First-principles data

Within r2SCAN meta-GGA, chalcopyrite AlCuTe2 is found to have an electronic part of the relative permittivity (ε_el) of 8.59.
Within r²SCAN+rVV10, GeSiAs2O7 (P1) is found to have a volumetric mass density of 3.51 g/cm^3 and an energy of cohesion of 5.04 eV per atom.
Within an optimally tuned hybrid with spin-orbit coupling, ordered NaCd0.5Zn0.5F3 (R3) is found to have a computed VBM–CBM gap of 8.98 eV.
Mg6Ca2SrN6 (P-3m1) was studied in r2SCAN meta-GGA, where its computed Kane energy E_P of the lowest direct interband transition equals 3.44 eV.
TiNiBa2O5 (Pmmm) was studied in HSE06 hybrid DFT, where its computed VBM–CBM gap equals 2.27 eV.
Within r2SCAN meta-GGA, SnRuPa (Pnma) is found to have a volumetric mass density of 11.29 g/cm^3, an energy of cohesion of 5.85 eV per atom and a DOS at the Fermi level of 0.891 per eV per atom.
Within HSE06 hybrid DFT, Be2BrF3 (C2) is found to have a computed minimum direct band gap of 7.07 eV.
Within r2SCAN meta-GGA, MgWN2 (P63/mmc) (temperature: 300) is found to have a cutoff MFP giving half of the total lattice thermal conductivity at room temperature by the BTE with the r2SCAN meta-GGA of 122.3 nm.